Computed values

compound; space group; system; method; remark; γ_surf [J/m2]; measured
La3AuGa3Ge2; P-62m; (10-10) surface, 18.9 Å film; DFT-r2SCAN; -; 0.76; -
ScYSe2; #160; (11-20) slab, film thickness 3.8 Å; DFT-r2SCAN; -; 0.83; -
CuPt-ordered Ga2PAs; -; (11-20) slab, film thickness 7.8 Å; DFT-r2SCAN; -; 0.78; -
perovskite HfSrS3; -; (100) slab, film thickness 7.0 Å; HISS+SOC; doubtful: it includes the strain energy of another functional's geometry; 0.63; -
SrLaTeSe; R3m; (11-20) surface, 8.8 Å film; PET-OMat-S (machine-learned potential); -; 0.64; -
CoRh2Se6; #12; (110) slab, film thickness 7.2 Å; DFT-HSE06; doubtful: it includes the strain energy of another functional's geometry; 1.22; -
Al2O3; #14; (010) slab, film thickness 18.0 Å; HSE12s; doubtful: it includes the strain energy of another functional's geometry; 1.26; Al2O3 (phase not stated): mean surface energy 0.905 J/m² (polycrystal)
MoTa3; #71; (010) slab, film thickness 9.2 Å; DFT-r2SCAN; -; 2.70; -
MoPd3; R-3m; (11-20) surface, 11.0 Å film; MEAM (force field); -; 1.96; -
MgBaH4; #63; (110) slab, film thickness 3.9 Å; DFT-HSE06; -; 0.49; -
AgIn2SbTe2; Cmc21; (010) surface, 11.8 Å film; r²SCAN+D4; doubtful: it includes the strain energy of another functional's geometry; 0.30; -
corundum-type In2S3; -; (11-20) slab, film thickness 13.1 Å; DFT-PBEsol; -; 0.55; -
PdPt3V2; #65; (010) slab, film thickness 11.4 Å; MACE-MPA-0 (machine-learned potential); -; 2.37; -
Zn2Hg3Te5; #44; (100) slab, film thickness 8.9 Å; DFT-HSE06; -; 0.17; -
Ni3PdCo3; #107; (100) slab, film thickness 5.0 Å; DFT-r2SCAN; -; 2.16; -
MoCrCN; #164; (11-20) slab, film thickness 5.5 Å; PET-OMat-S (machine-learned potential); -; 2.65; -
Pt5Co3; #123; (110) slab, film thickness 3.8 Å; DFT-PBEsol; -; 2.50; -
Ti3VC2P2; P3m1; (11-20) surface, 7.8 Å film; PET-MAD-S 1.6 (machine-learned potential); -; 2.64; -
CuMg5; #189; (10-10) slab, film thickness 13.8 Å; DFT-HSE06; doubtful: it includes the strain energy of another functional's geometry; 0.85; -
Zn2HgMgS4; #160; (11-20) slab, film thickness 7.8 Å; PET-OMat-S (machine-learned potential); -; 0.30; -
InPd2Ti; #225; (110) slab, film thickness 11.2 Å; DFT-PBEsol; -; 1.50; -
CoCu3; C2/m; (010) surface, 7.4 Å film; MACE-MPA-0 (machine-learned potential); -; 1.65; -
Zn2AgPt2; #127; (100) slab, film thickness 11.0 Å; DFT-HSE06; doubtful: it includes the strain energy of another functional's geometry; 1.50; -
Al4InN2P3; #160; (11-20) slab, film thickness 3.6 Å; DFT-r2SCAN; -; 0.57; -
BaNiF6; R-3m; (11-20) surface, 11.0 Å film; SevenNet-0+D3(BJ) (machine-learned potential); -; 0.28; -
Y2Al; Pnma; (001) surface, 14.1 Å film; DFT-PBEsol; -; 1.36; -
Cr2La3N6; #139; (101) slab, film thickness 7.5 Å; PET-OMat-S (machine-learned potential); -; 0.94; -
AlCa2F8; #12; (100) slab, film thickness 13.1 Å; r²SCAN+D3(BJ)-ATM; -; 0.76; -
YScRuAg; P4mm; (110) surface, 9.3 Å film; r²SCAN+rVV10; doubtful: it includes the strain energy of another functional's geometry; 1.57; -
NiV; #123; (110) slab, film thickness 7.0 Å; DFT-HSE06; doubtful: it includes the strain energy of another functional's geometry; 2.88; -
Ni3CoFe; #160; (11-20) slab, film thickness 6.1 Å; PET-OMat-S (machine-learned potential); -; 2.40; -
PtMo2Nb; #40; (110) slab, film thickness 8.2 Å; MACE-MPA-0 (machine-learned potential); -; 2.44; -